Simulation summary

Si-I, carbon interstitial next to aluminum at a substitutional site (C_i–Al_Si), charge -1, Cs symmetry, local vibrational mode: the 3rd highest of 3, mostly of atoms other than the defect's C
functional: HSE06 at r2SCAN's lattice
harmonic wavenumber for a supercell of 64 lattice sites with single-k-point sampling: 546 cm^-1

α-cristobalite SiO2(101) surface with 4.9 single silanol groups per nm², band of the bend of OH bonded to Si (mixed with the motion of the slab's own bonds; Si-O stretch of OH bonded to Si; 4 modes per cell) at the reacting site before the step O-H* + HfCp(NMe2)3 → O-Hf(C5H5)(NMe2)2* + HNMe2, 1.6 nm² cell
functional: r2SCAN+rVV10
remark: such values missed their lab check in r2SCAN+rVV10
intensity-weighted average harmonic wavenumber: 972 cm^-1
harmonic vibrational frequency upon H-to-D isotopic substitution: 761 cm^-1